Calculated properties

We ran RPBE-D3(0) on r2SCAN+rVV10 geometries on one NO molecule on free-standing graphene with a six-atom hole (one ring) (dissociated and chemisorbed) (remark: one such state, which may not be the lowest; the spin state depends on the k-mesh) and found that its size of the largest atomic moment that opposes the main one (in its PAW sphere) is 0.51 μB and its size of the largest atomic moment (in its PAW sphere) is 0.51 μB. When chromium substituting for zinc (Cr_Zn) in ZnO (charge +1, spin 3/2, about Cs symmetry, nucleus: Zn with 4 O at 1.96 to 2.04 Å, 3.28 Å from the atom with the most spin, mean of 3 alike) is calculated with PBEsol on HSE06 geometries, the quadrupole coupling eQVzz/h of ⁶⁷Zn is 12.0 MHz and the net spin on the atom (in its Voronoi cell) is 0.006 electrons. When C on Si's site near the interface of nitrided SiO2 on the polar faces of 4H-SiC (0.9 Å into the amorphous SiO2 from interface 2, the C face, (000-1), of 4H-SiC against nitrided SiO2, at a site bonded to 1 C + 3 O) is calculated with HISS (remark: one site in one model; a metastable level in HSE06; includes a wider rearrangement of the stack; its depth differs with its charge; the same calculation in HSE06 missed its lab check), the transition level above valence band of 4H-SiC (-1/-2) is 3.14 eV. We ran ωB97X-D3(BJ) on the reactant complex of the gas-phase oxidative addition Ir(C2H4)(acac) + CH3CH2I → Ir(C2H4)(C2H5)(acac)I (singlet; acac: acetylacetonate) and found that its entropy at 298 K and 1 bar relative to the separated reactants is -175.7 J/(mol K) and its total Hirshfeld charge on the first reactant's atoms is -0.26 e. We ran DFT-r2SCAN on an isolated 0.57 nm thick (001) slab of TaP in I41md, No. 109 (4 atomic layers, unlike faces with the top one Ta-terminated, with 9 N atoms/nm² adsorbed in an ordered layer on the top face) and found that its relaxed interlayer spacing (layers 1 and 2 from the top) is 1.174 Å, its relaxed interlayer spacing (layers 2 and 3 from the top) is 1.857 Å and its relaxed interlayer spacing (layers 3 and 4 from the top) is 0.935 Å. When the band of the bend of OH bonded to two Al (the higher in wavenumber of 2 such; one mode per cell) at the reacting site after the step O-H* + Ru(EtCp)2 → O-Ru(EtCp)* + EtCpH on hydroxylated alpha-Al2O3 (0001) carrying 15.3 × 10¹⁴ bridging OH/cm² (1.4 nm² cell) is calculated with DFT-PBEsol (remark: not checked against measurements; the product may have lower forms; less sure, as it couples to atoms that were held; rough, from few k-points), the infrared intensity (per cell, summed over both in-plane directions) is 290 km/mol. We ran r2SCAN on r2SCAN+rVV10 geometries on a surface Si atom (bonded to H, Si and Ge, and to Cl of the adsorbate; 0.1 Å below the adsorbate-free surface's top heavy atom) beside reacted GaCl3 (inserted into a surface Ge-Si bond) on Si0.5Ge0.5(100)-2×1 with 1 ML of H (one on every dimer atom) (coverage 0.82 per nm²) (remark: one random arrangement of the alloy; other products may be lower) and found that its Bader charge of Si (ground state) is 1.18 e and its Bader charge of Si (with the core hole, counting its charge) is 0.33 e. When the reactant-complex minimum on the gas-phase potential energy surface for the protolysis TaCl5 + CH3C(O)OH → Ta(CH3C(O)O)Cl4 + HCl (singlet) is calculated with PBE0-D3(BJ)//ωB97X-D3(BJ) (remark: not checked against measurements), the enthalpy at 298 K relative to the separated reactants is -95.9 kJ/mol. When the etch step (*Si)SiI3 + I(g) → *Si• + SiI4(g) (I• breaking the last Si-Si back bond; once the site has reacted with 2 HI) on Si(111) with one H bonded to every outermost Si atom (1.15 nm² cell) is calculated with rev-vdW-DF2//r2SCAN+rVV10 (remark: not checked against measurements; its electronic state is in doubt; other bonds change too; the path was followed in a higher electronic state), the desorption energy of the gaseous product is 0.46 eV. We ran HSE06 + one-dimensional multiphonon theory on a silicon–vacancy defect pair (Si_As–Vac_As) in GaAs (net spin 1 μB at charge -1 and 0 μB at charge -2, in a metastable form at charge -1) (remark: one charge is never the lowest (negative U); the pair isn't bound at some charges; one vibration describes it poorly; such values missed their lab check badly, and real capture can be far faster) and found that its direct multiphonon capture cross-section at 300 K (electron capture at charge -1) is 2.5e-15 cm², its direct multiphonon capture cross-section at 150 K (electron capture at charge -1) is 1.3e-15 cm², its direct multiphonon capture cross-section at 450 K (electron capture at charge -1) is 2.8e-15 cm², its direct multiphonon capture coefficient at 300 K (electron capture at charge -1) is 1.2e-07 cm³/s and its activation energy of the capture cross-section near 300 K (electron capture at charge -1) is 0.01 eV. We ran r2SCAN+rVV10 on the band of the antisymmetric Mo-N stretch of NH2 bonded to two Mo (one mode per cell) at the reacting site before the step NH2* → NH* + H* (earlier: NH2 is adsorbed alone) on clean (110) surface of molybdenum (1.1 nm² cell) (remark: such values missed their lab check in r2SCAN+rVV10) and found that its harmonic wavenumber is 336 cm-1 and its harmonic wavenumber with D in place of H is 312 cm-1. When a carbon–fluorine defect pair (C_Si–F_C) in 4H-SiC in P63mc, No. 186 (4H polytype, charge -3, on the Si site with 4 C at 1.89 to 1.90 Å, atom: F with 1 C at 1.42 Å, part of the defect) is calculated with DFT-r2SCAN, the Bader charge of F (ground state) is -0.67 e. We ran B3LYP-D4/C-PCM on SiH(GeH3)(OH)-H + OH⁻ (aqueous Si-H cleavage, SiGe cluster model) (3 further explicit waters, etchant at 1 mol/L, associative path) (remark: this method missed its lab check) and found that its Gibbs energy rise at 25 °C (between the two points that set ωB97M-V's barrier) is 65.5 kJ/mol. When an O atom (bonded to 2 In and 1 Ga; 2.53 Å from the defect) at an O vacancy holding two H (charge 0; as two H on metals; the missing O was bonded to 2 Ga and 1 Zn; nearest metals Ga at 1.6 Å, Ga at 2.1 Å, Zn at 2.1 Å, Ga at 3.2 Å and In at 3.5 Å) in amorphous In-Ga-Zn-O (In:Ga:Zn = 10:1:1) is calculated with DFT-r2SCAN (remark: such values missed their lab check; a learned potential made the glass; includes a lasting rearrangement of the glass), the quadrupole coupling C_Q of ¹⁷O is 5.28 MHz and the field-gradient asymmetry η is 0.49. When a sulfur–fluorine defect pair (S_O–F_i) in monoclinic HfO2 (in its lowest form at each charge) is calculated with DFT-HSE06 (remark: not checked against measurements), the lowest principal value of the elastic dipole (positive if it expands the crystal) (charge +1, Fermi level at the valence band top) is 8.7 eV, the middle principal value of the elastic dipole (positive if it expands the crystal) (charge +1, Fermi level at the valence band top) is 19.2 eV and the highest principal value of the elastic dipole (positive if it expands the crystal) (charge +1, Fermi level at the valence band top) is 24.4 eV. When the 180° domain wall on (010) in polar orthorhombic (Pca21) ZrO2 (with the tetragonal pattern reversed and the polar layers in register, which is locally Pbca, strained across the polar axis by -1.5% along a and 0% along b) is calculated with HSE06 on r2SCAN+rVV10 geometries (remark: not checked against measurements), the wall energy is -18.6 mJ/m². When a chlorine–hydrogen defect pair (Cl_Te–H_i) in ZnTe (in its lowest form at each charge) is calculated with DFT-HSE06 (remark: the pair may not be bound; not checked against measurements), the relaxation volume (charge +2, Fermi level at the valence band top) is 30.5 Å³, the relaxation volume (charge +2, Fermi level at the conduction band bottom) is 65.5 Å³, the slope of the formation energy with tensile biaxial strain in the (001) plane (charge +2, Fermi level at the valence band top, minimum over orientations) is -86 meV/%, the slope of the formation energy with tensile biaxial strain in the (001) plane (charge +2, Fermi level at the valence band top, maximum over orientations) is -80 meV/%, the slope of the formation energy with tensile strain under uniaxial stress along [110] (charge +2, Fermi level at the valence band top, minimum over orientations) is -51 meV/% and the slope of the formation energy with tensile strain under uniaxial stress along [110] (charge +2, Fermi level at the valence band top, maximum over orientations) is -34 meV/%. We ran LAK on r2SCAN geometries on an O atom (bonded to 3 In and 1 Ga; 3.99 Å from the defect) at interstitial H (charge -1; as a hydroxyl; nearest metals In at 2.6 Å, In at 2.8 Å, In at 2.8 Å, In at 2.8 Å and Ga at 2.8 Å) in amorphous In-Ga oxide (In:Ga = 2:1) (remark: such values missed their lab check; a learned potential made the glass; metals trap two of the electrons, and in HSE06 such forms are almost never as stable as charge +1; includes a lasting rearrangement of the glass) and found that its quadrupole coupling C_Q of ¹⁷O is 3.40 MHz. When a Ga atom (neighbours O at 1.78, 1.85, 1.86 and 1.90 Å; nearest metal Ga at 2.85 Å) in gallium zinc oxide (amorphous, 2 Ga per 1 Zn) (defect-free, quenched sample 7) is calculated with r2SCAN ΔSCF (remark: not checked against measurements; a learned potential made the glass), the core-level Ga 2p binding-energy shift (relative to its element's mean in the defect-free film) is -0.02 eV. We ran DFT-r2SCAN on GaP (F-43m) with Be on 6.25% of the Ga sites (1.5×10²¹ cm⁻³) (periodic array of neutral dopants, at the undoped r2SCAN lattice, no spin-orbit coupling) (remark: the same calculation in HSE06 missed its lab check) and found that its optical effective mass of the holes is 0.493 m_e and its unscreened plasma energy is 2.08 eV. We ran DFT-PBEsol on rutile TiO2 with 1 Lu for Ti and 1 F for O in 16 formula units (lowest arrangement found, stress-free, space group Cm, the ideal rutile cell's axes a ≤ b) (remark: the same calculation in PBEsol on the r2SCAN+rVV10 structure missed its lab check; the rutile cell can't hold a distortion that may lower it) and found that its optical permittivity along a is 6.73, its optical permittivity along b is 6.73 and its optical permittivity along c is 8.09. When nitrogen substituting for oxygen (N_O) in anatase TiO2 in I41/amd, No. 141 (net spin 0 μB at charge +5 and 1 μB at charge +4) is calculated with HISS (remark: it has rearranged away from the named sites; one charge is never the lowest (negative U); an unsure charge correction; the host also self-traps holes; such values missed their lab check), the vertical emission energy if radiative (hole capture at charge +4) is 0.97 eV and the vertical photoionization energy (hole release from charge +5) is 4.37 eV. We ran r2SCAN molecular dynamics on a lattice Sb atom given an initial recoil energy in GaSb in F-43m, No. 216 (bonded to 4 Ga, 144-atom cell at 0 K, kicked along [-0.08 -1 -0.75], 33° from pointing at a bonded neighbour, on a line that passes 0.7 Å from the Sb atom 4.3 Å ahead) and found that its farthest excursion of the struck atom (after a recoil of 6.91 eV) is 1.81 Å, its farthest excursion of the struck atom (after a recoil of 8.29 eV) is 2.10 Å, its farthest excursion of the struck atom (after a recoil of 9.95 eV) is 2.39 Å, its farthest excursion of the struck atom (after a recoil of 11.9 eV) is 2.65 Å, its farthest excursion of the struck atom (after a recoil of 14.3 eV) is 2.90 Å and its farthest excursion of the struck atom (after a recoil of 15.7 eV) is 3.02 Å. When iron substituting for titanium (Fe_Ti) in TiSi in Pnma, No. 62 (rich limits set by the pure elements or spontaneous vacancies, ignoring other compounds) is calculated with DFT-r2SCAN (remark: not checked against measurements), the solution energy (Ti-rich, Fe from bulk Fe) is 2.37 eV and the solution energy (Si-rich, Fe from bulk Fe) is 0.76 eV.